DFT results

gaseous TeS⁻, doublet, anion of: tellurium monosulfide; ωB97X-D3(BJ); distance between Te and S: 2.301 Å